First-principles data

DFT-HSE06 run on trigonal ZnCd2MgSe4 (11-20) surface in P3m1, 8.4 Å thick finished: computed smallest direct gap = 2.814 eV
DFT-HSE06 run on trigonal Zn3HgSTe3 (11-20) surface in P3m1, 8.5 Å thick finished: computed smallest direct gap = 2.205 eV
DFT-HSE06 run on monoclinic SnPbSSe (010) surface in Cm, 6.3 Å thick finished: computed smallest direct gap = 1.534 eV
GW (G0W0 from r²SCAN) run on triclinic KCl3 (001) surface in P-1, 15.2 Å thick finished: computed smallest direct gap = 5.974 eV
HSE12s run on rhombohedral YI3 in R-3, two-dimensional structure, N = 2 layers finished: computed smallest direct gap = 4.118 eV
DFT-PBEsol run on hexagonal LiIO3 (10-10) surface, 4.7 Å thick finished: computed smallest direct gap = 4.528 eV
DFT-HSE06 run on K2CuVSe4 in Fddd finished: computed smallest direct gap = 2.104 eV
DFT-HSE06 run on orthorhombic Al3Ga2PAs4 (100) surface in Imm2, 8.0 Å thick finished: computed smallest direct gap = 2.252 eV
DFT-HSE06 run on monoclinic SnGeSe2 in P21/c, two-dimensional structure, N = 2 layers finished: computed smallest direct gap = 1.835 eV
DFT-HSE06 run on orthorhombic TlO4Cl (001) surface in Pnma, 11.2 Å thick finished: computed smallest direct gap = 6.307 eV
DFT-HSE06 run on monoclinic Nb2Sr2O7 in C2/m finished: computed smallest direct gap = 5.874 eV; vs experimental value: Nb2Sr2O7 ((110) layered perovskite, Cmc21): band gap 4.1 eV
DFT-HSE06 run on orthorhombic HgP2 (100) surface in Pna21, 19.6 Å thick finished: computed smallest direct gap = 2.116 eV
DFT-HSE06 run on orthorhombic perovskite CoLuO3 (100) surface, 5.4 Å thick finished: computed smallest direct gap = 2.859 eV
N12-SX run on tetragonal PbCaBa (101) surface in P4/nmm, 8.9 Å thick (remark: doubtful: the gap is so narrow that the bands may be crossed or inverted) finished: computed smallest direct gap = 0.301 eV
EV93 run on Mg3SSe2 in Immm finished: computed smallest direct gap = 2.338 eV
DFT-HSE06 run on monoclinic HgPbBaO2Br2 (010) surface in Cm, 10.3 Å thick finished: computed smallest direct gap = 3.908 eV
mBEEF run on triclinic CaCO3 in P-1 finished: computed smallest direct gap = 5.890 eV
rVV10 run on monoclinic Sb6S2Se2Te5 in C2/m (remark: doubtful: the gap is so narrow that the bands may be crossed or inverted) finished: computed smallest direct gap = 0.204 eV
HISS+SOC run on monoclinic IrPS3Se in C2/m, two-dimensional structure, 1L finished: computed smallest direct gap = 3.212 eV
DFT-PBEsol run on monoclinic Pb4MgS4Se (110) surface in C2/m, 11.6 Å thick finished: computed smallest direct gap = 1.234 eV
r²SCAN+SOC run on monoclinic GaNa5Ge2 in P21/m finished: computed smallest direct gap = 0.904 eV
DFT-r2SCAN run on rhombohedral AuRbCsCl (11-20) surface in R3m, 12.0 Å thick finished: computed smallest direct gap = 3.096 eV
DFT-HSE06 run on beta-ZrBaF6 (110) surface, 6.3 Å thick finished: computed smallest direct gap = 8.513 eV
rVV10 run on monoclinic Bi2ScSbSe6 in Cm, two-dimensional structure, 1L finished: computed smallest direct gap = 1.245 eV
DFT-HSE06 run on orthorhombic Zn2MgS2Te in Imm2 finished: computed smallest direct gap = 2.247 eV
HSE03 run on rhombohedral Zn4MgS3Te2 (11-20) surface in R3m, 6.0 Å thick finished: computed smallest direct gap = 2.890 eV
HSE12 run on monoclinic Cu2TeSe3 (010) surface in Cc, 5.7 Å thick finished: computed smallest direct gap = 1.234 eV
DFT-HSE06 run on rhombohedral Cd3MgS2Se2 (11-20) surface in R3m, 8.4 Å thick finished: computed smallest direct gap = 2.662 eV
GW (G0W0 from r²SCAN) run on rhombohedral Ge2SeTe (11-20) surface in R3m, 6.1 Å thick finished: computed smallest direct gap = 1.756 eV
HISS run on monoclinic CaRb2Br4 (100) surface in C2/m, 12.2 Å thick finished: computed smallest direct gap = 5.733 eV
GW (G0W0 from r²SCAN) run on orthorhombic Al2BAs3 (010) surface in Imm2, 11.4 Å thick finished: computed smallest direct gap = 1.876 eV
HISS+SOC run on tetragonal InNa4Br5 (100) surface in I4/m, 14.4 Å thick finished: computed smallest direct gap = 3.225 eV